Calculated properties

crystal, case, method, remark, result
baddeleyite-type HfO2, "substitutional Os impurity at the Hf site, charge -3, spin 1/2, about C1 symmetry, nucleus: O with 3 Hf at 2.05 to 2.14 Å, 3.21 Å from the atom with the most spin", r2SCAN on HSE06 geometries, this charge is never the stable one; in a test radical the isotropic part was over 25% off the all-electron value, ¹⁷O Fermi contact term -2.43 MHz; anisotropic ¹⁷O hyperfine coupling constant b (A∥ = a + 2b) -1.00 MHz
CuCl (110), "ligand transfer Cl* + H(Me2amd) → Me2amd* + HCl (Me2amd = N,N'-dimethylacetamidinate), which hands Me2amd to a top Cu atom (originally bonded to 3 Cl), periodic surface cell, 1.60 nm² in area", RPBE//r2SCAN+rVV10, "r2SCAN+rVV10 missed its lab check on barriers; a higher saddle may lie on the way; the whole slab distorted, so it may not be the real surface", reverse barrier from the adsorbed products 0.43 eV
orthorhombic S3Sb2, F at an interstitial site, HSE, a lower state may be missing; the guest may have taken a host atom's site; this method missed its lab check, (3+/+) defect level above the top of the valence band 0.51 eV; (3+/+) defect level below the bottom of the conduction band 1.32 eV
amorphous SiO2 with 4.1 OH per nm², "band of the antisymmetric Si-O stretch of O bonded to C and Si (mixed with the O-C stretch of CH3 bonded to O; one mode per cell) at the reacting site after the step O-H* + SiPh(OMe)3 → O-SiPh(OMe)2* + MeOH, 1.5 nm² cell", r2SCAN+rVV10, "such values missed their lab check in r2SCAN+rVV10; one small patch, and a learned potential made the glass; the product may have lower forms", band position (harmonic approximation) 843 1/cm; ω_harm (D in place of H) 804 1/cm